DFT results

[GGA-PBEsol] tantalum pentoxide (Ta2O5) (space group Cmmm), Pd atom occupying a Ta lattice site, 8.33% Pd substitution (remark: doubtful: the moment doesn't fit the electron count, so bands are partly filled on this k-mesh): net spin magnetization integrated over the cell = 0.683 μB, largest single-site spin moment (m_max) = 0.074 μB
[PBEsol+DMFT] Sc2MnS4 (space group C2/m), N substituting for S (4-fold site), 1 in 16: largest long-lived d-shell local moment in the paramagnetic state = 4.740 μB, maximum short-time (τ = 0) d-shell moment = 4.769 μB
[GGA-PBEsol] MgHgS2, (010) film, about 9 Å thick (on the ordered crystal's own axes), with Zn for the outermost Hg: conduction band minimum below the vacuum level = 4.19 eV
[r2SCAN meta-GGA] ordered Ta0.75Nb0.25W (space group Pmmm), Sc atom occupying a Ta lattice site (site 1 of 2), 16.7% Sc substitution: a-axis lattice constant = 3.232 Å, lattice parameter b = 4.599 Å, unit-cell edge length c = 9.126 Å, ⟨d_NN⟩ (dopant site, 8-fold coordination) = 2.827 Å, relative change in volume per atom = 0.924 %
[GGA-PBEsol] Mg3ZnO4 (space group P-43m), Cu substituting for Zn, 1 in 4: energy of substitution = 2.74 eV
[optB88-vdW] Ba2BiNbO6 (space group C2/c), Pb atom occupying a Ba lattice site (site 2 of 2), on 1 of 8 sublattice sites (remark: doubtful: it includes the strain energy of another functional's geometry): energy of substitution = 4.19 eV
[PBEsol+DMFT] MoBiF6 (space group R-3), neutral Mo antisite on the Bi site, 32-atom supercell: largest long-lived d-shell local moment in the paramagnetic state = 2.882 μB, maximum short-time (τ = 0) d-shell moment = 2.973 μB
[r2SCAN meta-GGA] Mg4ZnIn5 (space group P4/mmm), (110) surface, 6.7 Å film: electron work function = 3.96 eV
[HSE06 hybrid DFT] In4Al4P5Sb3 (space group Pm): calculated largest gap near E_F = 0.852 eV, calculated energy gap between occupied and unoccupied states = 0.852 eV
[PBEsol+D3(BJ)] Na2AgCl3 (space group Immm), (010) face, film thickness 11.1 Å: conduction band minimum below the vacuum level = 2.59 eV
[HSE12s+SOC] WIr2Al (space group P4/mmm), (110) face, film thickness 8.0 Å: electron work function = 4.87 eV
[PET-OMat-S (machine-learned potential)] Nb7Ru (space group I4/mmm) (remark: without LO-TO splitting): highest-frequency Γ mode without LO–TO splitting = 237 1/cm
[HISS] Y3Ag8 (space group C2/m), (001) face, film thickness 10.9 Å: density of electronic states g(E) within roughly 0.2 eV on either side of the Fermi level = 0.375 states/eV per atom
[PBE0@PBE] SnSSe (space group P63mc), sheet, 2 layers (remark: doubtful): conduction band minimum below the vacuum level = 5.14 eV
[GGA-PBEsol] ordered In0.5Al0.5P (space group I-42d), (110) face, film thickness 8.0 Å: conduction band minimum below the vacuum level = 4.15 eV
[vdW-DF2] Mo2AsS2 (space group P21/m), (110) surface, 11.2 Å film (remark: doubtful: it includes the strain energy of another functional's geometry): surface energy per unit area = 1.24 J/m²